compound  space group  case  method  mean atomic volume [Å³ per atom]
Ba3SrGe2O6  P-3m1  -1% biaxial strain in the (10-10) plane  DFT (r2SCAN)  18.5
ordered Ga0.125Al0.875P0.25As0.75  Pm  (100) biaxial strain, ε = +1%  GFN1-xTB (tight binding)  22.0
U2OsC2  I4/mmm  (001) biaxial strain, ε = +2.4%  PET-OMat-S (machine-learned potential)  15.4
NbWCo10  P312  -  optPBE-vdW  11.7
CsKPdSi2  P-6m2  -  DFT (LDA)  37.6
BiInSb2Te6  C2  C2 chemical order, 58% hetero-pairs  DFT-PBEsol  31.1
Rb2MgCdF6  Fm-3m  -1% biaxial strain in the (001) plane  DFT-PBEsol  14.9
Ag3NO3Se  R3c  [1-100] axis strained uniaxially by +1%  DFT (r2SCAN)  14.9